DFT results

Compound & Method & Remark & Bond dissociation energy at 0 K [eV] \\
\hline
gas-phase dissociation Ir(NMe2)2 → Ir(NMe2) + NMe2 & r2SCAN-D4//ωB97X-D3(BJ) & not checked against measurements & 3.43 \\
gas-phase dissociation AlMe(tBu) → Al(tBu) + CH3 & r2SCAN-D4//ωB97X-D3(BJ) & not checked against measurements & 2.03 \\
gas-phase dissociation TeMe(SMe) → TeMe + SMe & CCSD(T)//ωB97X-D3(BJ) & not checked against measurements & 2.12 \\
dissociation of gaseous Ga(SH) into Ga and SH & PBE0-D3(BJ)//ωB97X-D3(BJ) & not checked against measurements & 3.54 \\